| Compound | Case | Theory | Remark | Lowest principal value of the elastic dipole (positive if it expands the crystal) (charge +1, Fermi level at the valence band top) [eV] | Middle principal value of the elastic dipole (positive if it expands the crystal) (charge +1, Fermi level at the valence band top) [eV] | Highest principal value of the elastic dipole (positive if it expands the crystal) (charge +1, Fermi level at the valence band top) [eV] |
|---|---|---|---|---|---|---|
| wurtzite gallium nitride | interstitial Ag (Ag_i), most stable geometry for each charge state | DD-r2SCAN | not checked against measurements | 22.7 | 24.3 | 27.8 |